Calculated properties

interstitial O near the interface of HfO2/SiO2 on Si(001), 0.6 Å into the Si from interface 1, the upper (001) face of Si against SiO2, bonded to 2 Si at charge 0, bonded to 2 Si at charge -2
functional: HSE06 hybrid DFT
remark: one site in one model; the defect moves or rebonds away from this site
length of the shortest bond formed by the O atom, with Si, charge state 0: 1.609 Å
partial charge of the oxygen atom from intrinsic atomic orbitals, charge state 0: -0.91 e